DFT results

Ga2Zn2ScSr (P-3m1) by DFT (PBEsol) => wavenumber of the lowest-lying optical phonon at the Brillouin zone centre (negative if imaginary) 89.51 cm⁻¹
Au2V (I4/mmm) by DFT (r2SCAN) (remark: not the ground state) => magnetization M 0.74 μ_B/atom
Ga3RuLi2 (R-3m) by DFT (PBEsol) => calculated E_g 0.00 eV
PtCuRu2O8 (Immm), -1.5% biaxial strain in the (100) plane by DFT-LDA => electronic density of states near the Fermi level (within about 0.4 eV) 0.623 states/eV per atom